Computed values

When the gas-phase protolysis Al(CH3)3 + HI → Al(CH3)2I + CH4 is calculated with ωB97M-V//ωB97X-D3(BJ), the κ_Eckart (highest TS, 100 °C) is 1.2, the κ_Eckart (highest TS, 200 °C) is 1.1, the κ_Eckart (highest TS, 300 °C) is 1.1 and the κ_Eckart (highest TS, 400 °C) is 1.
When the gas-phase ligand exchange TaBr5 + SiH2Cl2 → TaHBr4 + SiHBrCl2 is calculated with ωB97M-V//ωB97X-D3(BJ), the κ_Eckart (highest TS, 100 °C) is 1, the κ_Eckart (highest TS, 200 °C) is 1, the κ_Eckart (highest TS, 300 °C) is 1 and the κ_Eckart (highest TS, 400 °C) is 1.
When the gas-phase reaction TiF4 + H2O2 → Ti(OOH)F3 + HF is calculated with ωB97M-V//ωB97X-D3(BJ), the κ_Eckart (highest TS, 100 °C) is 1.2, the κ_Eckart (highest TS, 200 °C) is 1.1, the κ_Eckart (highest TS, 300 °C) is 1.1 and the κ_Eckart (highest TS, 400 °C) is 1.1.
When the gas-phase protolysis MoH2Cp2 + HCOOH → MoH(HCOO)Cp2 + H2 is calculated with ωB97M-V//ωB97X-D3(BJ), the κ_Eckart (highest TS, 100 °C) is 1.2, the κ_Eckart (highest TS, 200 °C) is 1.1, the κ_Eckart (highest TS, 300 °C) is 1.1 and the κ_Eckart (highest TS, 400 °C) is 1.1.
We ran ωB97M-V//ωB97X-D3(BJ) on the gas-phase formation of MoHBr3 and SiH3SiH2Br from MoBr4 and Si2H6 via ligand exchange and found that its κ_Eckart (highest TS, 100 °C) is 1, its κ_Eckart (highest TS, 200 °C) is 1, its κ_Eckart (highest TS, 300 °C) is 1 and its κ_Eckart (highest TS, 400 °C) is 1.
When the gas-phase reaction CH3CH2OH + cyclo[NHSiH2NHSiH2] → CH3CH2OSiH2NHSiH2NH2 (second reactant: a molecular model of a silazane ring of two Si; surface modeled: silicon nitride) is calculated with ωB97M-V//ωB97X-D3(BJ), the κ_Eckart (highest TS, 100 °C) is 1.2, the κ_Eckart (highest TS, 200 °C) is 1.1, the κ_Eckart (highest TS, 300 °C) is 1.1 and the κ_Eckart (highest TS, 400 °C) is 1.1.
We ran ωB97M-V//ωB97X-D3(BJ) on the gas-phase silylation Mo(CH2CHCH2)Cp(CO)2 + SiH4 → Mo(CH2CHCH2)(SiH3)(CO)2 + CpH and found that its κ_Eckart (highest TS, 100 °C) is 0.65, its κ_Eckart (highest TS, 200 °C) is 0.68, its κ_Eckart (highest TS, 300 °C) is 0.70 and its κ_Eckart (highest TS, 400 °C) is 0.72.
When the gas-phase formation of NbHCl4 and SiCl(CH3)3 from NbCl5 and SiH(CH3)3 via ligand exchange is calculated with ωB97M-V//ωB97X-D3(BJ), the κ_Eckart (highest TS, 100 °C) is 1, the κ_Eckart (highest TS, 200 °C) is 1, the κ_Eckart (highest TS, 300 °C) is 1 and the κ_Eckart (highest TS, 400 °C) is 1.
When the gas-phase reaction Hf(CH3O)3Cp + SiF(OH)(OSiH3)2 → Hf(OSiF(OSiH3)2)(CH3O)3 + CpH (second reactant: a molecular model of a silanol beside a fluoride; surface modeled: silica) is calculated with ωB97M-V//ωB97X-D3(BJ), the κ_Eckart (highest TS, 100 °C) is 2.7, the κ_Eckart (highest TS, 200 °C) is 1.9, the κ_Eckart (highest TS, 300 °C) is 1.6 and the κ_Eckart (highest TS, 400 °C) is 1.4.
We ran ωB97M-V//ωB97X-D3(BJ) on the gas-phase formation of TaHI4 and SiHCl2I from TaI5 and SiH2Cl2 via ligand exchange and found that its κ_Eckart (highest TS, 100 °C) is 1, its κ_Eckart (highest TS, 200 °C) is 1, its κ_Eckart (highest TS, 300 °C) is 1 and its κ_Eckart (highest TS, 400 °C) is 1.
When the gas-phase protolysis Ir(EtCp)(chd) + N2H4 → Ir(NH2NH)(chd) + EtCpH (EtCpH: 1-ethylcyclopentadiene, chd: 1,3-cyclohexadiene) is calculated with ωB97M-V//ωB97X-D3(BJ), the κ_Eckart (highest TS, 100 °C) is 1, the κ_Eckart (highest TS, 200 °C) is 1, the κ_Eckart (highest TS, 300 °C) is 1 and the κ_Eckart (highest TS, 400 °C) is 1.
We ran ωB97M-V//ωB97X-D3(BJ) (ωB97X-V for some structures) on the gas-phase reaction MoOCl4 + B(OH)(OSiH3)2 → Mo(OB(OSiH3)2)(OH)Cl4 (second reactant: a molecular model of boron's hydroxyl; surface modeled: silica) and found that its κ_Eckart (highest TS, 100 °C) is 3.7, its κ_Eckart (highest TS, 200 °C) is 2.1, its κ_Eckart (highest TS, 300 °C) is 1.7 and its κ_Eckart (highest TS, 400 °C) is 1.4.
When the gas-phase abstraction Ru(EtCp)2 + H → Ru(cyclo[C(CH2CH2)CHCHCHCH])(EtCp) + H2 is calculated with ωB97M-V//ωB97X-D3(BJ), the κ_Eckart (highest TS, 100 °C) is 4, the κ_Eckart (highest TS, 200 °C) is 2.3, the κ_Eckart (highest TS, 300 °C) is 1.8 and the κ_Eckart (highest TS, 400 °C) is 1.5.
When the gas-phase reaction Hf(N(CH3)2)3Cp + C6H5OH → Hf(OC6H5)(N(CH3)2)3 + CpH (second reactant: a molecular model of a phenolic hydroxyl; surface modeled: an oxidised carbon mask, or a resist) is calculated with ωB97M-V//ωB97X-D3(BJ), the κ_Eckart (highest TS, 100 °C) is 2.2, the κ_Eckart (highest TS, 200 °C) is 1.6, the κ_Eckart (highest TS, 300 °C) is 1.4 and the κ_Eckart (highest TS, 400 °C) is 1.3.
We ran ωB97M-V//ωB97X-D3(BJ) on the gas-phase reaction RuCp2 + Si(CH3)(OSiH3)3 → Ru(CH3)Cp + Si(OSiH3)3(cyclo[CHCHCHCHCH]) (second reactant: a molecular model of a methyl; surface modeled: a low-k organosilicate) (remark: another of the model's groups binds in the highest saddle, which may lie too low) and found that its κ_Eckart (highest TS, 100 °C) is 1, its κ_Eckart (highest TS, 200 °C) is 1, its κ_Eckart (highest TS, 300 °C) is 1 and its κ_Eckart (highest TS, 400 °C) is 1.
When the gas-phase silylation Cu(dmap)2 + SiH4 → Cu(SiH3)(dmap) + Hdmap (Hdmap: 1-dimethylamino-2-propanol, dmap: 1-dimethylamino-2-propoxide) is calculated with ωB97M-V//ωB97X-D3(BJ), the κ_Eckart (highest TS, 100 °C) is 1, the κ_Eckart (highest TS, 200 °C) is 1, the κ_Eckart (highest TS, 300 °C) is 1 and the κ_Eckart (highest TS, 400 °C) is 1.
When the gas-phase reaction MoO2Br2 + H2O2 → MoO2(OOH)Br + HBr is calculated with ωB97M-V//ωB97X-D3(BJ), the κ_Eckart (highest TS, 100 °C) is 1.4, the κ_Eckart (highest TS, 200 °C) is 1.2, the κ_Eckart (highest TS, 300 °C) is 1.1 and the κ_Eckart (highest TS, 400 °C) is 1.1.
We ran ωB97M-V//ωB97X-D3(BJ) on vapor-phase H2 addition to OsO4 producing OsH(O)3(OH) and found that its κ_Eckart (highest TS, 100 °C) is 410, its κ_Eckart (highest TS, 200 °C) is 12, its κ_Eckart (highest TS, 300 °C) is 4.2 and its κ_Eckart (highest TS, 400 °C) is 2.6.
We ran ωB97M-V//ωB97X-D3(BJ) on the gas-phase ligand exchange SiBr4 + SiH3N(CH3)2 → SiBr3N(CH3)2 + SiH3Br and found that its κ_Eckart (highest TS, 100 °C) is 1, its κ_Eckart (highest TS, 200 °C) is 1, its κ_Eckart (highest TS, 300 °C) is 1 and its κ_Eckart (highest TS, 400 °C) is 1.
We ran ωB97M-V//ωB97X-D3(BJ) on the gas-phase reaction Al(CH3CH(CH3)O)(CH3)2 + HOSiH2OSiH2OH → Al(OSiH2OSiH2OH)(CH3CH(CH3)O)(CH3) + CH4 (second reactant: a molecular model of a pair of neighbouring silanols; surface modeled: silica) and found that its κ_Eckart (highest TS, 100 °C) is 1, its κ_Eckart (highest TS, 200 °C) is 1, its κ_Eckart (highest TS, 300 °C) is 1 and its κ_Eckart (highest TS, 400 °C) is 1.
When the gas-phase abstraction Cu(acac)2 + OH → Cu(CH3C(O)CHC(CH2)O)(acac) + H2O (acac: acetylacetonate) is calculated with ωB97M-V//ωB97X-D3(BJ), the κ_Eckart (highest TS, 100 °C) is 1, the κ_Eckart (highest TS, 200 °C) is 1, the κ_Eckart (highest TS, 300 °C) is 1 and the κ_Eckart (highest TS, 400 °C) is 1.
We ran ωB97M-V//ωB97X-D3(BJ) on the gas-phase addition VOCl3 + H2 → VH(OH)Cl3 and found that its κ_Eckart (highest TS, 100 °C) is 11, its κ_Eckart (highest TS, 200 °C) is 3.5, its κ_Eckart (highest TS, 300 °C) is 2.2 and its κ_Eckart (highest TS, 400 °C) is 1.8.
We ran ωB97M-V//ωB97X-D3(BJ) on the gas-phase oxidative addition Ru(C2H5)Cp(CO) + SiH2Cl2 → Ru(SiH2Cl)(C2H5)CpCl(CO) and found that its κ_Eckart (highest TS, 100 °C) is 1, its κ_Eckart (highest TS, 200 °C) is 1, its κ_Eckart (highest TS, 300 °C) is 1 and its κ_Eckart (highest TS, 400 °C) is 1.
We ran ωB97M-V//ωB97X-D3(BJ) on the gas-phase oxidative addition Ir(C2H4)(acac) + NH3 → IrH(C2H4)(acac)(NH2) (acac: acetylacetonate) and found that its κ_Eckart (highest TS, 100 °C) is 1, its κ_Eckart (highest TS, 200 °C) is 1, its κ_Eckart (highest TS, 300 °C) is 1 and its κ_Eckart (highest TS, 400 °C) is 1.